Simulation summary

Crystal; Space group; Case; Method; Remark; Result; lab value
Fe5Ir; Cmmm; (011) surface; r2SCAN meta-GGA; -; surface energy 2.71 J/m²; -
Li₃Pd₃Be₂ intermetallic; P6̄2m, No. 189; -; r2SCAN meta-GGA; -; "shear modulus 41 GPa; Young's modulus 107 GPa"; -
sillimanite (Al2SiO5); Pnma; -; r2SCAN meta-GGA; -; "density 3.24 g/cm³; energy above competing phases -1 meV/atom; cohesive energy 6.46 eV/atom"; density 3.24 g/cm³ (sillimanite, specific gravity)
SnZnAg₂Se₃S; Cm, No. 8; -; HSE06+D3; -; volume 24.5 Å³ per atom; -
Bi4SeS5; C2/m; interstitial Br; the study of a defect (r²SCAN+rVV10, against HSE06's band edges); -; "defect's formation energy in mid-gap, under the growth that favours it 0.40 eV; interstitial's formation energy in mid-gap, from its element -0.68 eV"; -
Co4Ga13; C2/m; -; RPBE; +0.27 eV on another face; adsorption energy of N by RPBE 0.54 eV; -
palladium boride (Pd₅B); P2₁/c, No. 14; (121̄) slab; RPBE; -; work function 4.46 eV; -
BiSb2Te3; P-3m1; -; HSE06+D3; -; net magnetic moment 0.00 μB per atom; -
FeMgGe₂O₆; C2/c, No. 15; -; r²SCAN+U; -; "shear modulus 64 GPa; Young's modulus 165 GPa"; -
magnesium indium selenide (Mg₂In₂Se₅); P3̄m1, No. 164; (0001) slab; r²SCAN+rVV10; -; surface energy 0.13 J/m²; -
CuGe₂As₃; Cc, No. 9; -; HSE06 hybrid DFT; -; "computed least direct gap 0.12 eV; computed band gap with spin-orbit coupling 0.00 eV"; -
strontium tungsten oxide (Sr₇W₄O₁₉); C2/m, No. 12; -; HSE06 hybrid DFT; -; "computed least direct gap 4.24 eV; computed band gap with spin-orbit coupling 4.19 eV"; -
ordered Ba₀.₂₅Ca₅.₇₅TiO₈; Cmmm, No. 65; -; r²SCANh; -; formation energy -3.26 eV per atom; -
nadorite (PbSbO₂Cl); -; -; G0W0@r²SCAN; -; computed band gap by G0W0 3.32 eV; -
technetium germanide (TcGe₆₃); P4̄3m, No. 215; -; r2SCAN meta-GGA; -; volume 22.8 Å³ per atom; -
Tm3AsS2; Immm; (103) surface; r2SCAN meta-GGA; on (103), N next to Tm, H to As and Tm; "barrier to splitting adsorbed NH3 in r2SCAN 1.51 eV; barrier to splitting gaseous NH3 in r2SCAN 0.59 eV; transition-state energy for splitting NH3 in r2SCAN 0.587 eV"; -